Computed values

rhombohedral Al$_{2}$O$_{3}$ (0001)/cubic Ta (111) junction | r2SCAN+rVV10 (remark: this method missed its lab check) | bulk static ε$_{zz}$ of the film material (z along the film normal) 11.2 | ion-clamped dielectric constant of the film's bulk crystal perpendicular to the film plane 3.08
P-3m1 Mg(OH)2(0001) on Fm-3m CoSi2(111) | r2SCAN+rVV10 (remark: this method missed its lab check) | bulk static ε$_{zz}$ of the film material (z along the film normal) 4.10 | ion-clamped dielectric constant of the film's bulk crystal perpendicular to the film plane 2.56
hexagonal BN (0001)/ML MoSe$_{2}$ junction | r2SCAN+rVV10 (remark: this method missed its lab check) | bulk static ε$_{zz}$ of the film material (z along the film normal) 3.34 | ion-clamped dielectric constant of the film's bulk crystal perpendicular to the film plane 2.77
cubic La$_{2}$Zr$_{2}$O$_{7}$ (110)/cubic Pt (110) junction | r2SCAN+rVV10 (remark: this method missed its lab check) | bulk static ε$_{zz}$ of the film material (z along the film normal) 28.1 | ion-clamped dielectric constant of the film's bulk crystal perpendicular to the film plane 4.48
cubic C (110)/cubic NiAl (110) junction | r2SCAN+rVV10 (remark: this method missed its lab check) | bulk static ε$_{zz}$ of the film material (z along the film normal) 5.79 | ion-clamped dielectric constant of the film's bulk crystal perpendicular to the film plane 5.79
P42/nmc ZrO2(001) on P63/mmc Ru(10-11) | r2SCAN+rVV10 (remark: this method missed its lab check) | bulk static ε$_{zz}$ of the film material (z along the film normal) 18.1 | ion-clamped dielectric constant of the film's bulk crystal perpendicular to the film plane 4.73
Pnma LaLuO3(001) on Fm-3m Ni(110) | r2SCAN+rVV10 (remark: this method missed its lab check) | bulk static ε$_{zz}$ of the film material (z along the film normal) 27.9 | ion-clamped dielectric constant of the film's bulk crystal perpendicular to the film plane 4.51
R-3m YOF(01-12) on Im-3m W(111) | r2SCAN+rVV10 (remark: this method missed its lab check) | bulk static ε$_{zz}$ of the film material (z along the film normal) 12.1 | ion-clamped dielectric constant of the film's bulk crystal perpendicular to the film plane 3.31
tetragonal ZrO$_{2}$ (101)/ML ZrS$_{2}$ junction | r2SCAN+rVV10 (remark: this method missed its lab check) | bulk static ε$_{zz}$ of the film material (z along the film normal) 49.9 | ion-clamped dielectric constant of the film's bulk crystal perpendicular to the film plane 5.11
cubic LaAlO$_{3}$ (110) (distorted by relaxation)/cubic Mo (110) junction | r2SCAN+rVV10 (remark: this method missed its lab check) | bulk static ε$_{zz}$ of the film material (z along the film normal) 29.5 | ion-clamped dielectric constant of the film's bulk crystal perpendicular to the film plane 4.48
hexagonal BeO (11$\bar{2}$0)/cubic VN (100) junction | r2SCAN+rVV10 (remark: this method missed its lab check) | bulk static ε$_{zz}$ of the film material (z along the film normal) 6.71 | ion-clamped dielectric constant of the film's bulk crystal perpendicular to the film plane 2.95
rhombohedral YOF (01$\bar{1}$2)/cubic Mo (111) junction | r2SCAN+rVV10 (remark: this method missed its lab check) | bulk static ε$_{zz}$ of the film material (z along the film normal) 12.1 | ion-clamped dielectric constant of the film's bulk crystal perpendicular to the film plane 3.31
monoclinic HfZrO$_{4}$ (10$\bar{2}$)/cubic Al (111) junction | r2SCAN+rVV10 (remark: this method missed its lab check) | bulk static ε$_{zz}$ of the film material (z along the film normal) 20.7 | ion-clamped dielectric constant of the film's bulk crystal perpendicular to the film plane 4.86
tetragonal LaOF (001)/cubic RuAl (100) junction | r2SCAN+rVV10 (remark: this method missed its lab check) | bulk static ε$_{zz}$ of the film material (z along the film normal) 10.7 | ion-clamped dielectric constant of the film's bulk crystal perpendicular to the film plane 3.15
monoclinic HfZrO$_{4}$ (10$\bar{2}$)/hexagonal WN (0001) junction | r2SCAN+rVV10 (remark: this method missed its lab check) | bulk static ε$_{zz}$ of the film material (z along the film normal) 20.7 | ion-clamped dielectric constant of the film's bulk crystal perpendicular to the film plane 4.86
cubic BaZrO$_{3}$ (110)/cubic CoSi$_{2}$ (110) junction | r2SCAN+rVV10 (remark: this method missed its lab check) | bulk static ε$_{zz}$ of the film material (z along the film normal) 50.1 | ion-clamped dielectric constant of the film's bulk crystal perpendicular to the film plane 4.51
tetragonal LaOCl (001)/hexagonal Ru (10$\bar{1}$0) junction | r2SCAN+rVV10 (remark: this method missed its lab check) | bulk static ε$_{zz}$ of the film material (z along the film normal) 10.5 | ion-clamped dielectric constant of the film's bulk crystal perpendicular to the film plane 3.95
SiO$_{2}$ (101) (P4$_{1}$2$_{1}$2)/ML WS$_{2}$ junction | r2SCAN+rVV10 (remark: this method missed its lab check) | bulk static ε$_{zz}$ of the film material (z along the film normal) 4.01 | ion-clamped dielectric constant of the film's bulk crystal perpendicular to the film plane 2.25
trigonal SiO$_{2}$ (01$\bar{1}$1)/hexagonal Ti (10$\bar{1}$0) junction | r2SCAN+rVV10 (remark: this method missed its lab check) | bulk static ε$_{zz}$ of the film material (z along the film normal) 4.59 | ion-clamped dielectric constant of the film's bulk crystal perpendicular to the film plane 2.44
P-3m1 Ca(OH)2(0001) on Im-3m Ta(110) | r2SCAN+rVV10 (remark: this method missed its lab check) | bulk static ε$_{zz}$ of the film material (z along the film normal) 4.34 | ion-clamped dielectric constant of the film's bulk crystal perpendicular to the film plane 2.49
trigonal SiO$_{2}$ (10$\bar{1}$0)/cubic Al (111) junction | r2SCAN+rVV10 (remark: this method missed its lab check) | bulk static ε$_{zz}$ of the film material (z along the film normal) 4.51 | ion-clamped dielectric constant of the film's bulk crystal perpendicular to the film plane 2.43
cubic La$_{2}$Zr$_{2}$O$_{7}$ (110)/cubic NiSi$_{2}$ (110) junction | r2SCAN+rVV10 (remark: this method missed its lab check) | bulk static ε$_{zz}$ of the film material (z along the film normal) 28.1 | ion-clamped dielectric constant of the film's bulk crystal perpendicular to the film plane 4.48
orthorhombic SrHfO$_{3}$ (001)/cubic Ta (110) junction | r2SCAN+rVV10 (remark: this method missed its lab check) | bulk static ε$_{zz}$ of the film material (z along the film normal) 25.9 | ion-clamped dielectric constant of the film's bulk crystal perpendicular to the film plane 4.13
cubic BaZrO$_{3}$ (100)/tetragonal RuO$_{2}$ (100) junction | r2SCAN+rVV10 (remark: this method missed its lab check) | bulk static ε$_{zz}$ of the film material (z along the film normal) 50.1 | ion-clamped dielectric constant of the film's bulk crystal perpendicular to the film plane 4.51
tetragonal ZrO$_{2}$ (001)/cubic Ta (100) junction | r2SCAN+rVV10 (remark: this method missed its lab check) | bulk static ε$_{zz}$ of the film material (z along the film normal) 18.1 | ion-clamped dielectric constant of the film's bulk crystal perpendicular to the film plane 4.73
rhombohedral Ga$_{2}$O$_{3}$ (0001)/cubic Mo (111) junction | r2SCAN+rVV10 (remark: this method missed its lab check) | bulk static ε$_{zz}$ of the film material (z along the film normal) 17.9 | ion-clamped dielectric constant of the film's bulk crystal perpendicular to the film plane 3.95
Fd-3m C(100) on Fm-3m VN(100) | r2SCAN+rVV10 (remark: this method missed its lab check) | bulk static ε$_{zz}$ of the film material (z along the film normal) 5.79 | ion-clamped dielectric constant of the film's bulk crystal perpendicular to the film plane 5.79
I-42m Zr3GeO8(001) on P42/mnm MoO2(001) | r2SCAN+rVV10 (remark: this method missed its lab check) | bulk static ε$_{zz}$ of the film material (z along the film normal) 15.7 | ion-clamped dielectric constant of the film's bulk crystal perpendicular to the film plane 4.56
monoclinic La$_{2}$Si$_{2}$O$_{7}$ (011)/ML WS$_{2}$ junction | r2SCAN+rVV10 (remark: this method missed its lab check) | bulk static ε$_{zz}$ of the film material (z along the film normal) 11.3 | ion-clamped dielectric constant of the film's bulk crystal perpendicular to the film plane 3.26
Pnma YF3(010) on Fm-3m TiN(100) | r2SCAN+rVV10 (remark: this method missed its lab check) | bulk static ε$_{zz}$ of the film material (z along the film normal) 8.93 | ion-clamped dielectric constant of the film's bulk crystal perpendicular to the film plane 2.59
P3221 SiO2(10-10) on P4/mmm TiAl(101) | r2SCAN+rVV10 (remark: this method missed its lab check) | bulk static ε$_{zz}$ of the film material (z along the film normal) 4.51 | ion-clamped dielectric constant of the film's bulk crystal perpendicular to the film plane 2.43
cubic CaF$_{2}$ (111)/cubic CoSi$_{2}$ (111) junction | r2SCAN+rVV10 (remark: this method missed its lab check) | bulk static ε$_{zz}$ of the film material (z along the film normal) 7.05 | ion-clamped dielectric constant of the film's bulk crystal perpendicular to the film plane 2.20